DFT results

| compound | space group | case | functional | remark | result |
|---|---|---|---|---|---|
| Fe2Co3Ga | C2/m | - | r2SCAN meta-GGA | - | density of states within about 0.4 eV of the Fermi level 0.547 states/eV per atom; spin polarisation near the Fermi level -48.79 %; largest spin moment on one atom 2.909 μB |
| Hf<sub>4</sub>VC<sub>5</sub> | I4/mmm, No. 139 | neutral hafnium vacancy defect (Va<sub>Hf</sub>) (site 2 of 2), 50-atom cell | DFT (PBEsol) | - | density of states within about 0.4 eV of the Fermi level 0.319 states/eV per atom |
| Rh<sub>3</sub>CoNi<sub>3</sub>Al<sub>7</sub> | P1, No. 1 | neutral nickel vacancy defect (VNi) (next to 8 Al, 2 Ni and 4 Rh), 28-atom cell | r2SCAN meta-GGA | - | density of states within about 0.4 eV of the Fermi level 0.339 states/eV per atom; spin polarisation near the Fermi level 9.70 %; net spin moment of the cell 3.05 μB; largest spin moment on one atom 1.216 μB |
| CuCrO<sub>4</sub> | Cmcm, No. 63 | - | WC | - | density of states within about 0.4 eV of the Fermi level 0.422 states/eV per atom; spin polarisation near the Fermi level -48.79 %; largest spin moment on one atom 0.568 μB |
| TaCu<sub>2</sub>Zn<sub>3</sub> | P4/mmm, No. 123 | neutral antisite copper on the tantalum sublattice (CuTa), 24-atom cell | DFT (PBEsol) | - | density of states within about 0.4 eV of the Fermi level 0.373 states/eV per atom |
| Pt<sub>3</sub>AuAs<sub>8</sub> | R-3, No. 148 | neutral arsenic vacancy defect (VAs) (next to 1 As and 3 Pt), 24-atom cell | MN15-L | - | density of states within about 0.4 eV of the Fermi level 0.290 states/eV per atom |
| Sn8Si4Ge11N | Amm2 | - | WC | - | density of states within about 0.4 eV of the Fermi level 0.216 states/eV per atom |
| NiPdGe | P-62m, No. 189 | - | DFT (PBEsol) | - | density of states within about 0.4 eV of the Fermi level 0.468 states/eV per atom; energy of mixing from Pd2Ge and Ni2Ge in the P-62m structure 95.80 meV/atom |
| Pd<sub>7</sub>Cu | Fm-3m, No. 225 | neutral palladium vacancy defect (VPd) (next to 2 Cu and 10 Pd), 32-atom cell | TM | doubtful | density of states within about 0.4 eV of the Fermi level 1.397 states/eV per atom |
| filled skutterudite ThPt<sub>4</sub>Ge<sub>12</sub> | - | gold at the platinum position (AuPt), 1 in 8 | r2SCAN+SOC | - | density of states within about 0.4 eV of the Fermi level 0.408 states/eV per atom |
| Fe4Pt3Pd | P-1 | - | HSE06 hybrid DFT | - | density of states within about 0.4 eV of the Fermi level 0.314 states/eV per atom; spin polarisation near the Fermi level -40.26 %; largest spin moment on one atom 3.596 μB |
| CaNi<sub>2</sub> | P6<sub>3</sub>/mmc, No. 194 | neutral antisite nickel on the calcium sublattice (NiCa), 36-atom cell | r2SCAN meta-GGA | - | density of states within about 0.4 eV of the Fermi level 0.828 states/eV per atom; spin polarisation near the Fermi level -39.96 %; net spin moment of the cell 6.023 μB; largest spin moment on one atom 0.624 μB |